| compound | symmetry | system | method | remark | result |
|---|---|---|---|---|---|
| ferroelectric orthorhombic hafnium oxide | - | V$_{Hf}$–Ti$_{Hf}$ | r2SCAN meta-GGA | Ti_Hf–v_Hf(-5) may not be converged; Ti_Hf–v_Hf(-6) may not be converged; Ti_Hf–v_Hf can rearrange into a lower defect | transition level (−6/−5) above E$_v$ 4.94 eV |
| Th2S5 | Pbcn | S vacancy, site 8d at 0.1 0.4 0.15 | HSE06 hybrid DFT | - | transition level (0/+2) above E$_v$ 0.38 eV; transition level (0/+2) below E$_c$ 2.35 eV; transition level (−2/0) above E$_v$ 2.48 eV; transition level (−2/0) below E$_c$ 0.25 eV |
| rhombohedral LaGaO3 | R-3c | La on Ga's site | r2SCAN with HSE06 band edges | - | number of unpaired spins in charge state +2 0.00; number of unpaired spins in charge state +1 1; number of unpaired spins in charge state 0 0.00; number of unpaired spins in charge state -1 1 |
| CsY(SeO4)2 | P-3m1 | - | r2SCAN meta-GGA | - | volume 20.2 Å³/atom |
| orthorhombic BaCa$_2$(CO$_3$)$_2$F$_2$ | Cmcm, orthorhombic | (111) surface plane, terminated by O over O and CaC, from the bulk band edges | HSE06 hybrid DFT | - | electron affinity χ 0.40 eV |
| LaTi0.625Sc0.375O3 | Pnma | random alloy | r2SCAN+U | - | formation enthalpy -3.70 eV per atom |
| monoclinic BaV$_4$O$_9$ | P2/c, monoclinic | (10-1) surface plane, terminated by O over O | r2SCAN+U | - | surface energy 0.94 J/m2 |
| tetragonal Ca$_2$SiB$_2$O$_7$ | P-42$_1$m, tetragonal | O$_{i}$ | HSE06 hybrid DFT | - | double acceptor level (−2/−1) above E$_v$ 3.01 eV; double acceptor level (−2/−1) below E$_c$ 4.71 eV |
| orthorhombic Na$_2$LiGaAs$_2$ | Cmce, orthorhombic | (010) surface plane, terminated by Na over As, from the bulk band edges | HSE06 hybrid DFT | - | electron affinity χ 1.46 eV |
| Y4N2S3 | Pnnm | Er on Y's site, site 4g at 0.21 0.44 0, in the growth that favours it most | r2SCAN with HSE06 band edges | - | E$_{form}$ at the VBM (q = +4) -1.18 eV; E$_{form}$ at the VBM (q = +3) -1.30 eV; E$_{form}$ at the VBM (q = +1) -0.12 eV; E$_{form}$ at the VBM (q = 0) 0.17 eV |
| CaAl2Ge2 | P-3m1 | Al migration by the interstitial mechanism, path: the easiest | r2SCAN on a learned potential's paths | - | E$_m$ 0.72 eV |
| tetragonal BaMg$_2$Ge$_2$ | I4/mmm, tetragonal | isolated Ta impurity | r2SCAN meta-GGA | it replaces Mg; with a chemical potential of -0.44 eV for the replaced atom | impurity solution energy relative to its pure element 0.62 eV |
| monoclinic Y$_2$SiO$_5$ (yttrium orthosilicate) | P2$_1$/c, monoclinic | (10-1) surface plane, terminated by O over 2 O | r2SCAN meta-GGA | - | surface energy 0.88 J/m2 |
| cubic TaW | Fd-3m, cubic | isolated P impurity | r2SCAN meta-GGA | it replaces Ta | ΔH$_{soln}$ (at solute saturation) 2.96 eV; volume change -4.6 Å³ per solute atom |
| Janus SnSeS | P3m1 | S vacancy | r2SCAN+rVV10 with HSE06 band edges | further charges may be stable | number of unpaired spins in charge state +2 0.00; number of unpaired spins in charge state +1 1; number of unpaired spins in charge state 0 0.00 |
| orthorhombic ordered CdTe$_{0.75}$S$_{0.25}$ | Pmm2, orthorhombic | Tm$_{Cd}$, 1b (0 0.5 0.06), allowed μ$_i$ giving the lowest defect E$_{form}$ | r2SCAN+rVV10 with HSE06 band edges | - | E$_{form}$ at the VBM (q = +1) 0.61 eV; E$_{form}$ at the VBM (q = 0) 1.94 eV |
| Cu6Zn3Sn3Se4S8 | Cm | (20-1) surface, ending in Cu2SeS (out of Cu6Se4S2) over Zn3Sn3S6 and, on the other side, ending in Cu4Se3S (out of Cu6Se4S2) over Zn3Sn3S6 | r2SCAN meta-GGA | - | mean surface energy γ 0.47 J/m2; mean direction-averaged surface stress (tensile positive) 0.9 N/m |
| B2 ScMg | - | (111) surface plane, terminated by a half-occupied layer of Sc over Mg | r2SCAN meta-GGA | - | mean tensile surface stress (τ$_{11}$ + τ$_{22}$)/2 0.3 N/m |
| Ba2InGaO5 | Imma | Si on Ga's site, in the growth that favours it most | r2SCAN with HSE06 band edges | - | E$_{form}$ at the VBM (q = +1) -1.44 eV; E$_{form}$ at the VBM (q = 0) 1.45 eV |
| InP (indium phosphide) | - | Sb$_{P}$, in the growth environment that most promotes this defect | r2SCAN+rVV10 with HSE06 band edges | - | defect formation energy at mid-gap 0.39 eV |
| WMoO4 | P-1 | (001) surface, ending in O over O and Mo | r2SCAN meta-GGA | - | mean tensile surface stress (τ$_{11}$ + τ$_{22}$)/2 0.3 N/m |
| tetragonal ZnGa$_2$SiAs$_4$ | I-42m, tetragonal | O$_{As}$ | HSE06 hybrid DFT | - | transition level (−1/+1) above E$_v$ 0.90 eV; transition level (−1/+1) below E$_c$ 0.77 eV |
| monoclinic CaBi$_2$O$_4$ | C2/c, monoclinic | O$_{i}$ | r2SCAN with HSE06 band edges | - | number of unpaired spins in charge state +2 0.00; number of unpaired spins in charge state 0 0.00; number of unpaired spins in charge state -1 1; number of unpaired spins in charge state -2 0.00 |
| HP3-silicon disulfide | - | Cl$_{S}$ | r2SCAN with HSE06 band edges | - | ZPL position for hole capture by a center of charge 0 2.65 eV; lattice reorganization energy λ (h⁺ capture, initial q = 0) 1.10 eV; mean phonon energy of the q → q + 1 hole-capture transition with q = 0 30 meV; lower bound on the electron–phonon coupling strength (Huang–Rhys S) for hole capture at defect charge 0 36.9; classical energy barrier for hole capture by multiphonon emission at charge 0 0.55 eV; luminescence band maximum for radiative capture of a hole by the defect with charge 0 1.55 eV |
| CaSn(BO3)2 | R-3 | Sn on Ca's site | r2SCAN with HSE06 band edges | further charges may be stable | ZPL (e⁻ capture at q = +1) 3.03 eV; relaxation energy E$_{rel}$ (electron capture, initial charge +1) 1.18 eV; average vibrational quantum for electron capture by a centre of charge +1 66 meV; Huang–Rhys factor S (lower bound, electron capture, q = +1) 17.9; classical barrier height E$_b$ for radiationless electron capture at defect charge +1 0.72 eV; luminescence peak if a centre of charge +1 captures an electron radiatively 1.84 eV |
| tetragonal ordered ZnGe$_{0.5}$Si$_{0.5}$As$_2$ | I-4, tetragonal | (110) surface plane, terminated by ZnGeAs$_2$ over ZnSiAs$_2$, from the bulk band edges | r2SCAN meta-GGA | - | electron affinity χ 4.12 eV |
| Pt3Al | Pm-3m | (100) surface, ending in 2 Pt over PtAl and, on the other side, ending in PtAl over 2 Pt | r2SCAN meta-GGA | - | mean surface energy γ 2.08 J/m2; mean direction-averaged surface stress (tensile positive) 1.8 N/m |
| monoclinic SrTiSiO$_5$ | C2/c, monoclinic | V$_{Si}$, in the growth environment that most promotes this defect | r2SCAN with HSE06 band edges | - | E$_{form}$ at the VBM (q = +4) -1.40 eV; E$_{form}$ at the VBM (q = +3) -0.39 eV; E$_{form}$ at the VBM (q = +2) 1.20 eV; E$_{form}$ at the VBM (q = +1) 2.99 eV; E$_{form}$ at the VBM (q = 0) 5.25 eV; E$_{form}$ at the VBM (q = -1) 7.36 eV |
| cubic AlTi$_7$N$_8$ | Fm-3m, cubic | isolated Cu impurity | r2SCAN meta-GGA | it replaces Al; with a chemical potential of -2.23 eV for the replaced atom | impurity solution energy relative to its pure element 0.59 eV |
| trigonal Ba$_{21}$Al$_{40}$ | P31m, trigonal | Al_Ba–Ba_Al double antisite, charge: 0 | r2SCAN meta-GGA | - | ΔE for site exchange of a nearby atom pair 1.52 eV |
| monoclinic Ca$_4$Nb$_2$O$_9$ | P2$_1$/c, monoclinic | F$_{O}$, at (0.17, 0.17, 0.55), Wyckoff 4e, for the growth condition that minimizes the defect's E$_f$ | r2SCAN with HSE06 band edges | further charges may be stable | E$_{form}$ at the VBM (q = +1) -3.33 eV; E$_{form}$ at the VBM (q = 0) 0.94 eV |
| orthorhombic SrCaSi | Pnma, orthorhombic | Eu$_{Ca}$, in the growth environment that most promotes this defect | r2SCAN with HSE06 band edges | - | defect formation energy at mid-gap -0.04 eV |